Simulation summary

compound	space group	theory	heat of formation [eV per atom]
Cu3FeGaRh3O9	P3m1	r²SCAN+U+rVV10	-1.16
La2Fe3CoGe4	C222	r²SCAN	-0.46
NaCoTaO4	P1	r²SCAN+U	-2.44
C3Sb4	P6/m	r²SCAN+rVV10	0.69
Sr3NiO4	Pmmm	r²SCAN+U	-2.56
CsSrFe3O6	P2_1	r²SCAN+U	-2.03
Bi2SiS5	P2_1/c	r²SCAN+rVV10	-0.54
Cu2MgSiTe4	Pmn2_1	r²SCAN+rVV10	-0.31